Computed values

r2SCAN meta-GGA run on SrGe(BO3)2 [R-3] finished: average vibrational frequency of the strontium atoms = 132 cm⁻¹, average vibrational frequency of the germanium atoms = 282 cm⁻¹, average vibrational frequency of the boron atoms = 907 cm⁻¹, average vibrational frequency of the oxygen atoms = 528 cm⁻¹
r2SCAN meta-GGA run on YF3 [Pm-3m, No. 221] finished: average vibrational frequency of the yttrium atoms = 207 cm⁻¹, average vibrational frequency of the fluorine atoms = 235 cm⁻¹
r2SCAN meta-GGA run on Bi12NbO20 [I23, No. 197] finished: average vibrational frequency of the bismuth atoms = 100 cm⁻¹, average vibrational frequency of the niobium atoms = 258 cm⁻¹, average vibrational frequency of the oxygen atoms = 350 cm⁻¹
r2SCAN+rVV10 run on Sn3Se2S2 [C2/m, No. 12] finished: average vibrational frequency of the tin atoms = 99 cm⁻¹, average vibrational frequency of the selenium atoms = 116 cm⁻¹, average vibrational frequency of the sulfur atoms = 221 cm⁻¹
r2SCAN+rVV10 run on ordered Cd0.5Zn0.5Te [Cm, No. 8] finished: average vibrational frequency of the cadmium atoms = 99 cm⁻¹, average vibrational frequency of the zinc atoms = 132 cm⁻¹, average vibrational frequency of the tellurium atoms = 111 cm⁻¹
r2SCAN meta-GGA run on Co5B16 [Pmma] finished: average vibrational frequency of the cobalt atoms = 248 cm⁻¹, average vibrational frequency of the boron atoms = 637 cm⁻¹
r2SCAN meta-GGA run on Pd25Ge9 [P-3, No. 147] finished: average vibrational frequency of the palladium atoms = 129 cm⁻¹, average vibrational frequency of the germanium atoms = 160 cm⁻¹
r2SCAN meta-GGA run on HfMnSi [Pnma, No. 62] finished: average vibrational frequency of the hafnium atoms = 126 cm⁻¹, average vibrational frequency of the manganese atoms = 217 cm⁻¹, average vibrational frequency of the silicon atoms = 336 cm⁻¹
r2SCAN meta-GGA run on LiCdBO3 [P-1, No. 2] finished: average vibrational frequency of the lithium atoms = 448 cm⁻¹, average vibrational frequency of the cadmium atoms = 124 cm⁻¹, average vibrational frequency of the boron atoms = 887 cm⁻¹, average vibrational frequency of the oxygen atoms = 481 cm⁻¹
r2SCAN meta-GGA run on Li4Sr3Si2N6 [C2/m, No. 12] finished: average vibrational frequency of the lithium atoms = 431 cm⁻¹, average vibrational frequency of the strontium atoms = 132 cm⁻¹, average vibrational frequency of the silicon atoms = 494 cm⁻¹, average vibrational frequency of the nitrogen atoms = 487 cm⁻¹
r2SCAN+U run on Mn(NO3)2 [Pa-3, No. 205] finished: average vibrational frequency of the manganese atoms = 160 cm⁻¹, average vibrational frequency of the nitrogen atoms = 947 cm⁻¹, average vibrational frequency of the oxygen atoms = 483 cm⁻¹
r2SCAN+rVV10 run on CsDyCdSe3 [Cmcm, No. 63] finished: average vibrational frequency of the cesium atoms = 55 cm⁻¹, average vibrational frequency of the dysprosium atoms = 95 cm⁻¹, average vibrational frequency of the cadmium atoms = 110 cm⁻¹, average vibrational frequency of the selenium atoms = 135 cm⁻¹
r2SCAN+rVV10 run on Mg2Ga2Te5 [P-3m1, No. 164] finished: average vibrational frequency of the magnesium atoms = 200 cm⁻¹, average vibrational frequency of the gallium atoms = 156 cm⁻¹, average vibrational frequency of the tellurium atoms = 98 cm⁻¹
r2SCAN+U run on Ho2NiB4O10 [P21/c, No. 14] finished: average vibrational frequency of the holmium atoms = 147 cm⁻¹, average vibrational frequency of the nickel atoms = 244 cm⁻¹, average vibrational frequency of the boron atoms = 824 cm⁻¹, average vibrational frequency of the oxygen atoms = 561 cm⁻¹
r2SCAN+rVV10 run on CuOsCl6 [C2/m, No. 12] finished: average vibrational frequency of the copper atoms = 155 cm⁻¹, average vibrational frequency of the osmium atoms = 138 cm⁻¹, average vibrational frequency of the chlorine atoms = 199 cm⁻¹
r2SCAN+rVV10 run on Zn(C2NF3)2(AsF6)2 [P21/c, No. 14] finished: average vibrational frequency of the zinc atoms = 172 cm⁻¹, average vibrational frequency of the carbon atoms = 899 cm⁻¹, average vibrational frequency of the arsenic atoms = 348 cm⁻¹, average vibrational frequency of the nitrogen atoms = 601 cm⁻¹, average vibrational frequency of the fluorine atoms = 358 cm⁻¹
r2SCAN meta-GGA run on CuAuSe2S2 [P21/m, No. 11] finished: average vibrational frequency of the copper atoms = 120 cm⁻¹, average vibrational frequency of the gold atoms = 109 cm⁻¹, average vibrational frequency of the selenium atoms = 157 cm⁻¹, average vibrational frequency of the sulfur atoms = 258 cm⁻¹
r2SCAN+rVV10 run on GaS [R-3m, No. 166] finished: average vibrational frequency of the gallium atoms = 177 cm⁻¹, average vibrational frequency of the sulfur atoms = 268 cm⁻¹
r2SCAN+rVV10 run on AgGaTe2 [I-42d, No. 122] finished: average vibrational frequency of the silver atoms = 81 cm⁻¹, average vibrational frequency of the gallium atoms = 161 cm⁻¹, average vibrational frequency of the tellurium atoms = 113 cm⁻¹
r2SCAN+rVV10 run on CsPrS2 [R-3m] finished: average vibrational frequency of the cesium atoms = 62 cm⁻¹, average vibrational frequency of the praseodymium atoms = 110 cm⁻¹, average vibrational frequency of the sulfur atoms = 203 cm⁻¹
r2SCAN+U+rVV10 run on CdCl2-type NiI2 finished: average vibrational frequency of the nickel atoms = 146 cm⁻¹, average vibrational frequency of the iodine atoms = 92 cm⁻¹
r2SCAN meta-GGA run on ScGe2 [Cmcm] finished: average vibrational frequency of the scandium atoms = 208 cm⁻¹, average vibrational frequency of the germanium atoms = 144 cm⁻¹
r2SCAN+rVV10 run on HgC3NH4Cl2 [P-1, No. 2] finished: average vibrational frequency of the nitrogen atoms = 708 cm⁻¹, average vibrational frequency of the hydrogen atoms = 1629 cm⁻¹, average vibrational frequency of the mercury atoms = 67 cm⁻¹, average vibrational frequency of the carbon atoms = 834 cm⁻¹, average vibrational frequency of the chlorine atoms = 157 cm⁻¹
r2SCAN meta-GGA run on TlCu2O2 [Imma, No. 74] finished: average vibrational frequency of the thallium atoms = 57 cm⁻¹, average vibrational frequency of the copper atoms = 181 cm⁻¹, average vibrational frequency of the oxygen atoms = 427 cm⁻¹
r2SCAN meta-GGA run on Ru7IrO16 [Immm, No. 71] finished: average vibrational frequency of the ruthenium atoms = 254 cm⁻¹, average vibrational frequency of the iridium atoms = 204 cm⁻¹, average vibrational frequency of the oxygen atoms = 500 cm⁻¹
r2SCAN meta-GGA run on Er2Be2GeO7 [P-421m] finished: average vibrational frequency of the erbium atoms = 130 cm⁻¹, average vibrational frequency of the beryllium atoms = 705 cm⁻¹, average vibrational frequency of the germanium atoms = 317 cm⁻¹, average vibrational frequency of the oxygen atoms = 486 cm⁻¹
r2SCAN+U run on LiCrW2O8 [C2/c, No. 15] finished: average vibrational frequency of the lithium atoms = 287 cm⁻¹, average vibrational frequency of the chromium atoms = 309 cm⁻¹, average vibrational frequency of the tungsten atoms = 197 cm⁻¹, average vibrational frequency of the oxygen atoms = 490 cm⁻¹
r2SCAN+U+rVV10 run on MnPO3F·2H2O [P-1, No. 2] finished: average vibrational frequency of the manganese atoms = 187 cm⁻¹, average vibrational frequency of the hydrogen atoms = 1671 cm⁻¹, average vibrational frequency of the phosphorus atoms = 638 cm⁻¹, average vibrational frequency of the oxygen atoms = 461 cm⁻¹, average vibrational frequency of the fluorine atoms = 351 cm⁻¹
r2SCAN meta-GGA run on Ta5B6 [Cmmm] finished: average vibrational frequency of the tantalum atoms = 173 cm⁻¹, average vibrational frequency of the boron atoms = 592 cm⁻¹
r2SCAN meta-GGA run on CuGaCr4Se8 [F-43m, No. 216] finished: average vibrational frequency of the copper atoms = 125 cm⁻¹, average vibrational frequency of the gallium atoms = 169 cm⁻¹, average vibrational frequency of the chromium atoms = 226 cm⁻¹, average vibrational frequency of the selenium atoms = 163 cm⁻¹
r2SCAN meta-GGA run on Ti6Si2B [P-62m] finished: average vibrational frequency of the titanium atoms = 246 cm⁻¹, average vibrational frequency of the silicon atoms = 311 cm⁻¹, average vibrational frequency of the boron atoms = 484 cm⁻¹
r2SCAN meta-GGA run on AgZnInF6 [P-31c] finished: average vibrational frequency of the silver atoms = 81 cm⁻¹, average vibrational frequency of the zinc atoms = 186 cm⁻¹, average vibrational frequency of the indium atoms = 175 cm⁻¹, average vibrational frequency of the fluorine atoms = 278 cm⁻¹